At the DFT (PBE) level, Ba3Ti2O7 in Fmm2, no. 42 (remark: doubtful) shows a hole mass (harmonic mean over directions) of 1.361 m_e.
According to r2SCAN meta-GGA, PbTi2SnO6 in P4/mmm (at 4.5 GPa) has a volume of 11.8 Å³ per atom.